We ran derived from our DFT code (r2SCAN) and from the RPA on formation and cohesion (on r2SCAN's orbitals) on MgGeN2 (I-42d) and found that its random-phase approximation energy of formation relative to the DFT value is 0.018 eV per atom.
We ran derived from VASP (r2SCAN) and from the RPA on formation and cohesion (on r2SCAN's orbitals) on CsRu2As2 (I4/mmm) and found that its random-phase approximation energy of formation relative to the DFT value is 0.08 eV per atom.
We ran derived from our DFT code (r2SCAN) and from the RPA on formation and cohesion (on r2SCAN's orbitals) on orthorhombic LaCoC2 (lanthanum cobalt carbide) (#38) and found that its random-phase approximation energy of formation relative to the DFT value is 0.005 eV per atom.
We ran derived from our DFT code (r2SCAN) and from the RPA on formation and cohesion (on r2SCAN's orbitals) on B11 TiAu (P4/nmm) and found that its random-phase approximation energy of formation relative to the DFT value is 0.031 eV per atom.
When hexagonal Ti3AlC2 (titanium aluminium carbide 312) (#194) is calculated with derived from our DFT code (r2SCAN) and from the RPA on formation and cohesion (on r2SCAN's orbitals), the random-phase approximation energy of formation relative to the DFT value is 0.063 eV per atom.
When α-cristobalite GeO2 (P41212) is calculated with derived from our DFT code (r2SCAN) and from the RPA on formation and cohesion (on r2SCAN's orbitals), the random-phase approximation energy of formation relative to the DFT value is -0.06 eV per atom.
When trigonal V4Al2CN (#164) is calculated with derived from ABINIT (r2SCAN) and from the RPA on formation and cohesion (on r2SCAN's orbitals), the random-phase approximation energy of formation relative to the DFT value is 0.052 eV per atom.
We ran derived from VASP (r2SCAN) and from the RPA on formation and cohesion (on r2SCAN's orbitals) on hexagonal intermetallic MgHf2 (#194) and found that its random-phase approximation energy of formation relative to the DFT value is 0.00 eV per atom.
When tetragonal SrNb4O6 (strontium niobium oxide) (#123) is calculated with derived from our DFT code (r2SCAN) and from the RPA on formation and cohesion (on r2SCAN's orbitals), the random-phase approximation energy of formation relative to the DFT value is 0.066 eV per atom.
We ran derived from our DFT code (r2SCAN) and from the RPA on formation and cohesion (on r2SCAN's orbitals) on GaAl3As4 (P-43m) and found that its random-phase approximation energy of formation relative to the DFT value is -0.02 eV per atom.
We ran derived from our DFT code (r2SCAN) and from the RPA on formation and cohesion (on r2SCAN's orbitals) on tetragonal intermetallic Sr2Bi (#139) and found that its random-phase approximation energy of formation relative to the DFT value is 0.031 eV per atom.
We ran derived from ABINIT (r2SCAN) and from the RPA on formation and cohesion (on r2SCAN's orbitals) on NiCuAl (P-3m1) and found that its random-phase approximation energy of formation relative to the DFT value is 0.03 eV per atom.